* unmodified nickel (111), ordered monolayer of the carboxylic acid C11H5F17O2 (R-COOH → RCOO* + ½ H2, R = 1H,1H,2H,2H-perfluorodecyl), 1-molecule cell, 2.4 molecules/nm²: BEEF-vdW on rev-vdW-DF2 geometries (remark: not checked against measurements; uncertain by about 0.2 μB) m_spin(coated FM slab) − m_spin(uncoated FM slab) 0.2 μB per molecule